DFT results

With DFT-r2SCAN, we obtain for Sr2PtCmO6 (P21/c) a resistivity times mean free path along worst axis of 54.2 ×10⁻¹⁶ Ω m² and a spin polarisation of current of 100 %.
With r2SCAN+U, we obtain for Mn2FeV3(PO4)6 (P1) a bulk over shear modulus of 2.48, a longitudinal sound speed of 8.13 km/s, a transverse sound speed of 4.16 km/s, a mean sound speed of 4.66 km/s, a Debye temperature of 603 K and a minimum lattice thermal conductivity of 1.7 W/(m K).
Calculations on Sr2YWO6 (C2/m) with r2SCAN+U yield a mean electron mass of 1.00 electron masses.
With DFT-r2SCAN, we obtain for ZnInGaSeS₃ (P1) an electron mass (at 5° from [1−10]) of 0.21 m_e, an electron mass (at 13° from [110]) of 0.22 m_e and an electron mass (at 12° from the normal to the ab plane) of 0.27 m_e.
With DFT-r2SCAN, we obtain for Ni5AgGa4 (P4/mmm) a permittivity at 633 nm (ε1) of -5.6 and a permittivity at 633 nm (ε2) of 11.
With r2SCAN shifted to the HSE06 gap + spin-orbit coupling, we obtain for Cs₂TlSbBr₆ (P2₁/c) a refractive index at long wavelengths of 2.19, an electronic permittivity of 4.79, a refractive index at 589 nm of 2.43, a birefringence at long wavelengths of 0.087, a birefringence at 589 nm of 0.337 and an onset of direct absorption at 1 per μm of 1.79 eV.
With r2SCAN+rVV10, we obtain for C₁₃H₁₀BrF₃N₂O₂ (P1̄) a nearest neighbours (H–N) of 1.02 Å, a nearest neighbours (C–H) of 1.08 Å, a nearest neighbours (C–O) of 1.22 Å, a nearest neighbours (C–F) of 1.33 Å, a nearest neighbours (C–N) of 1.33 Å and a nearest neighbours (C–C) of 1.39 Å.
Calculations on Cs5IBr4 (Immm) with r2SCAN + spin-orbit coupling yield a valence spin splitting of 0.00 meV, a valence spin splitting coefficient α of 0.00 eV Å, a conduction spin splitting of 0.00 meV and a conduction spin splitting coefficient α of 0.00 eV Å.